{"formula": "alpha-B", "sg": "R-3m", "case": "(10-11) surface, 4.0 Å film", "xc": "WC", "remark": "doubtful: it includes the strain energy of another functional's geometry", "E_surf [J m-2]": 2.45}
{"formula": "ScAsTe", "sg": "#62", "case": "(010) surface, 5.8 Å thin film", "xc": "WC", "remark": "doubtful: it includes the strain energy of another functional's geometry", "E_surf [J m-2]": 1.06}
{"formula": "K2NiF4-type Ca2SiO4", "case": "(100) surface, 3.6 Å thin film", "xc": "DFT-LDA", "remark": "doubtful: it includes the strain energy of another functional's geometry", "E_surf [J m-2]": 1.36}
{"formula": "YTlGeBr6", "sg": "#149", "case": "(11-20) surface, 14.4 Å thin film", "xc": "PET-OMat-S (machine-learned potential)", "E_surf [J m-2]": 0.13}